Calculated properties

Formula; Space group; Functional; Result
CoSn(BO3)2; R-3; Boltzmann equation in r²SCAN+U; "relative contribution of phonon coherences to the lattice thermal conductivity at room temperature (BTE, r2SCAN+U) 1.51 %; r2SCAN+U BTE mode-averaged phonon linewidth normalized by frequency at room temperature 0.92 %"
Lu3CuO6; P-1; Boltzmann equation in r²SCAN+U; "relative contribution of phonon coherences to the lattice thermal conductivity at room temperature (BTE, r2SCAN+U) 4.21 %; r2SCAN+U BTE mode-averaged phonon linewidth normalized by frequency at room temperature 2.70 %; isotropically averaged lattice contribution to the thermal conductivity at room temperature (DFT+U, r2SCAN functional) 7.66 W/(m·K)"
Cd3Ni3(AsO4)4; P21/c; Boltzmann equation in r²SCAN+U; "relative contribution of phonon coherences to the lattice thermal conductivity at room temperature (BTE, r2SCAN+U) 60.75 %; r2SCAN+U BTE mode-averaged phonon linewidth normalized by frequency at room temperature 5.49 %"
popovite (Cu5O2(AsO4)2); -; Boltzmann equation in r²SCAN+U; "relative contribution of phonon coherences to the lattice thermal conductivity at room temperature (BTE, r2SCAN+U) 18.00 %; r2SCAN+U BTE mode-averaged phonon linewidth normalized by frequency at room temperature 3.90 %"
Co(VO)2(PO4)2; P21/c; Boltzmann equation in r²SCAN+U; "relative contribution of phonon coherences to the lattice thermal conductivity at room temperature (BTE, r2SCAN+U) 8.71 %; r2SCAN+U BTE mode-averaged phonon linewidth normalized by frequency at room temperature 1.65 %"
Ti2VO4; Fdd2; Boltzmann equation in r²SCAN+U; "relative contribution of phonon coherences to the lattice thermal conductivity at room temperature (BTE, r2SCAN+U) 4.00 %; r2SCAN+U BTE mode-averaged phonon linewidth normalized by frequency at room temperature 1.30 %"
La3Mo2O10; P1; Boltzmann equation in r²SCAN+U; "relative contribution of phonon coherences to the lattice thermal conductivity at room temperature (BTE, r2SCAN+U) 16.85 %; r2SCAN+U BTE mode-averaged phonon linewidth normalized by frequency at room temperature 2.96 %"
Ni5O8; R-3m; Boltzmann equation in r²SCAN+U; "relative contribution of phonon coherences to the lattice thermal conductivity at room temperature (BTE, r2SCAN+U) 1.00 %; r2SCAN+U BTE mode-averaged phonon linewidth normalized by frequency at room temperature 0.70 %"
BaV3O8; P21/m; Boltzmann equation in r²SCAN+U; "relative contribution of phonon coherences to the lattice thermal conductivity at room temperature (BTE, r2SCAN+U) 46.41 %; r2SCAN+U BTE mode-averaged phonon linewidth normalized by frequency at room temperature 7.37 %"
α-quartz-type FePO4; P3121; Boltzmann equation in r²SCAN+U; "relative contribution of phonon coherences to the lattice thermal conductivity at room temperature (BTE, r2SCAN+U) 25.43 %; mode-averaged phonon linewidth normalized by frequency at room temperature in r2SCAN with a Hubbard U correction 4.9 %"
hexagonal dilithium peroxide; P6_3/mmc; Boltzmann equation in r²SCAN+U+rVV10; "relative contribution of phonon coherences to the lattice thermal conductivity at room temperature (BTE, r2SCAN+U) 6.82 %; smallest principal value of the lattice thermal conductivity tensor at room temperature from the Boltzmann transport equation with r²SCAN+U 6.24 W/(m·K); lattice thermal conductivity anisotropy κ_max/κ_min at room temperature (r2SCAN+U, BTE) 1.35; r2SCAN+U BTE mode-averaged phonon linewidth normalized by frequency at room temperature 3.60 %; isotropic average of κph (300 K, r²SCAN+U including dispersion interactions) 7.68 W/(m·K)"
SrCu(SO3)2; C2/c; Boltzmann equation in r²SCAN+U; "relative contribution of phonon coherences to the lattice thermal conductivity at room temperature (BTE, r2SCAN+U) 12.18 %; mode-averaged phonon linewidth normalized by frequency at room temperature in r2SCAN with a Hubbard U correction 2.7 %"
SrCu2O2; I4_1/amd; Boltzmann equation in r²SCAN+U; "relative contribution of phonon coherences to the lattice thermal conductivity at room temperature (BTE, r2SCAN+U) 12.12 %; r2SCAN+U anisotropy ratio (max/min) of the lattice thermal conductivity at room temperature 1.09; lowest directional κL at room temperature (r²SCAN+U) 2.59 W/(m·K); mode-averaged phonon linewidth normalized by frequency at room temperature in r2SCAN with a Hubbard U correction 4.9 %; r2SCAN+U BTE lattice thermal conductivity κ_lat at room temperature, averaged over x, y and z 2.67 W/(m·K)"
CoO2; C2/m; Boltzmann equation in r²SCAN+U; "relative contribution of phonon coherences to the lattice thermal conductivity at room temperature (BTE, r2SCAN+U) 0.35 %; mode-averaged phonon linewidth normalized by frequency at room temperature in r2SCAN with a Hubbard U correction 0.4 %"
SrFeTeO6; C2; Boltzmann equation in r²SCAN+U; "relative contribution of phonon coherences to the lattice thermal conductivity at room temperature (BTE, r2SCAN+U) 3.02 %; r2SCAN+U BTE mode-averaged phonon linewidth normalized by frequency at room temperature 1.53 %"
Ag11V6O26; P-1; Boltzmann equation in r²SCAN+U; "relative contribution of phonon coherences to the lattice thermal conductivity at room temperature (BTE, r2SCAN+U) 34.23 %; r2SCAN+U BTE mode-averaged phonon linewidth normalized by frequency at room temperature 4.02 %"